| formula | case | method | remark | result |
|---|---|---|---|---|
| amorphous HfO2 with 6.7 OH per nm² | reaction O-H* + Ru(C6H6)(chd) → O-Ru(C6H6)(chd·H)* (Ru(C6H6)(chd) = (benzene)(1,3-cyclohexadiene)ruthenium), 1.19 nm² cell, gas at 10 Pa | transition-state theory on optB88-vdW//r2SCAN+rVV10 | r2SCAN+rVV10 missed its lab check on sticking probabilities; a lower path may exist; one patch of a glass that a learned potential made | Arrhenius activation energy of the reaction from the adsorbed state (250 °C) 1.15 eV; log10 of the rate constant of the reaction from the adsorbed state in s⁻¹ (250 °C) 0.4; log10 of the reverse rate constant in s⁻¹ (250 °C) 6.7; log10 of the forward rate per site in s⁻¹, ignoring the reverse reaction (250 °C) -1.3 |
| clean TiN(100) surface | reaction WF6 → WF5* + F* at a full inhibitor layer of aniline (bound by aniline → C6H6N* + ½ H2; 4.5 per nm²), less one molecule per cell,, 1.78 nm² cell, gas at 10 Pa | transition-state theory on rev-vdW-DF2//r2SCAN+rVV10 | not checked against measurements; from a constrained structure, not a true saddle; the adsorbed precursor is ionized, so this holds only at about one per cell; the rate leaves out the wait in a deeper state, so may be far too fast; the top may be a constrained point on the way into the layer; with estimated vibrations | Arrhenius activation energy of the reaction from the adsorbed state (400 °C) 0.34 eV; log10 of the rate constant of the reaction from the adsorbed state in s⁻¹ (400 °C) 9.6 |
| a-Al2O3 slab with 7.2 surface OH per nm² | reaction [C2H3O2]* + Mo(MeCp)(CO)2(NO) → [C2H3O2]Mo(MeCp)(CO)(NO)* + CO (Mo(MeCp)(CO)2(NO) = dicarbonyl(methylcyclopentadienyl)(nitrosyl)molybdenum) at a full inhibitor layer of acetic acid (bound by AcOH + OH* → C2H3O2* + H2O; 5.4 per nm²), less one molecule per cell,, 1.11 nm² cell, gas at 10 Pa | transition-state theory on ωB97M-V//r2SCAN+rVV10 | not checked against measurements; an unconfirmed saddle; one patch of a glass that a learned potential made; the reference layer relaxed to a lower form; the slab has a lower form; with estimated vibrations | Arrhenius activation energy of the reaction from the adsorbed state (250 °C) 1.92 eV; log10 of the rate constant of the reaction from the adsorbed state in s⁻¹ (250 °C) -5.6; log10 of the reverse rate constant in s⁻¹ (250 °C) 3.5; log10 of the reaction probability per collision (250 °C) -14.4 |
| a-Si3N4 slab terminated by NH2 (4.3 nm⁻²) and NH (4.3 nm⁻²) | reaction N-H* + Ru(EtCp)2 → N-Ru(EtCp)* + EtCpH (Ru(EtCp)2 = bis(ethylcyclopentadienyl)ruthenium) at a full inhibitor layer of butylamine (bound by BuNH2 → C4H11N*; 1.7 per nm²), 1.16 nm² cell, gas at 10 Pa | transition-state theory on ωB97M-V//r2SCAN+rVV10 | not checked against measurements; an unconfirmed saddle; its edge-sharing tetrahedra may be unusually reactive; one patch of a glass that a learned potential made; the slab has a lower form; with estimated vibrations | Arrhenius activation energy of the reaction from the adsorbed state (250 °C) 3.04 eV; log10 of the rate constant of the reaction from the adsorbed state in s⁻¹ (250 °C) -16.3; log10 of the reverse rate constant in s⁻¹ (250 °C) 8.0; log10 of the reaction probability per collision (250 °C) -23.2 |
| bare W(110) | reaction phenol → OPh* + H* (by O-H scission), 1.13 nm² cell, gas at 10 Pa | transition-state theory on optB88-vdW//r2SCAN+rVV10 | r2SCAN+rVV10 missed its lab check on sticking probabilities | Arrhenius activation energy of the reaction from the adsorbed state (250 °C) 0.20 eV; log10 of the rate constant of the reaction from the adsorbed state in s⁻¹ (250 °C) 11.1; log10 of the reverse rate constant in s⁻¹ (250 °C) -0.5; log10 of the reaction probability per collision (250 °C) 0.0 |
| bare ruthenium(0001) | reaction MoO2Cl2 → MoO2Cl* + Cl* at a full inhibitor layer of butylphosphonic acid (bound by BuPO3H2 → PC4H10O3* + ½ H2; 5.7 per nm²), less one molecule per cell,, 1.57 nm² cell, gas at 10 Pa | transition-state theory on optB88-vdW//r2SCAN+rVV10 | not checked against measurements; from a constrained structure, not a true saddle; the reference layer relaxed to a lower form; with estimated vibrations | Arrhenius activation energy of the reaction from the adsorbed state (400 °C) 0.31 eV; log10 of the rate constant of the reaction from the adsorbed state in s⁻¹ (400 °C) 10.9; log10 of the reverse rate constant in s⁻¹ (400 °C) 13.1; log10 of the forward rate per site in s⁻¹, ignoring the reverse reaction (400 °C) 4.2 |
| amorphous SiO2 with 4.1 OH per nm² | reaction Ru(cymene)(chd) → Ru(cymene)* + chd (with further changes of bonds; Ru(cymene)(chd) = (1,3-cyclohexadiene)(p-cymene)ruthenium), 1.45 nm² cell, gas at 10 Pa | transition-state theory on rev-vdW-DF2//r2SCAN+rVV10 | this method missed its lab check on sticking probabilities; a lower path may exist; one patch of a glass that a learned potential made; other bonds change too; the products lie above the transition state; the saddle may be that of another motion; the slab has a lower form; with estimated vibrations | Arrhenius activation energy of the reaction from the adsorbed state (250 °C) 1.64 eV; log10 of the rate constant of the reaction from the adsorbed state in s⁻¹ (250 °C) -3.7; log10 of the reaction probability per collision (250 °C) -13.6 |
| amorphous Ta2O5 with 4.7 OH per nm² | reaction O-H* + HfCpCl3 → O-Hf(C5H5)Cl2* + HCl (HfCpCl3 = trichloro(cyclopentadienyl)hafnium), 1.27 nm² cell, gas at 10 Pa | transition-state theory on r2SCAN+rVV10 | this method missed its lab check on sticking probabilities; includes a surface proton's move; one patch of a glass that a learned potential made; other bonds change too; the slab has a lower form; with estimated vibrations | Arrhenius activation energy of the reaction from the adsorbed state (250 °C) 0.85 eV; log10 of the prefactor of the reaction from the adsorbed state in s⁻¹ (250 °C) 12.6; log10 of the rate constant of the reaction from the adsorbed state in s⁻¹ (250 °C) 4.5 |
| hydroxylated m-ZrO2(-111) with 4.5 bridging OH/nm² | reaction O-H* + Hf(MeCp)2Me(OMe) → O-Hf(MeCp)2Me* + MeOH (Hf(MeCp)2Me(OMe) = methoxo(methyl)bis(methylcyclopentadienyl)hafnium), 1.33 nm² cell, gas at 10 Pa | transition-state theory on ωB97M-V//r2SCAN+rVV10 | r2SCAN+rVV10 missed its lab check on sticking probabilities; a lower path may exist; includes a rearrangement of the surface | Arrhenius activation energy of the reaction from the adsorbed state (250 °C) 0.72 eV; log10 of the rate constant of the reaction from the adsorbed state in s⁻¹ (250 °C) 6.6 |
| bare copper(111) | reaction HfCl4 → HfCl3* + Cl* at a full inhibitor layer of butylamine (bound by BuNH2 → C4H10N* + ½ H2; 6.1 per nm²), 1.48 nm² cell, gas at 10 Pa | transition-state theory on r2SCAN+rVV10 | not checked against measurements; an inhibitor lifts off the surface, over an unknown barrier; from a constrained structure, not a true saddle; includes a rearrangement of the surface; the inhibitors move aside, over an unknown barrier; with estimated vibrations | Arrhenius activation energy of the reaction from the adsorbed state (250 °C) 0.39 eV; log10 of the prefactor of the reaction from the adsorbed state in s⁻¹ (250 °C) 12.7; log10 of the rate constant of the reaction from the adsorbed state in s⁻¹ (250 °C) 9.0; log10 of the forward rate per site in s⁻¹, ignoring the reverse reaction (250 °C) -1.6 |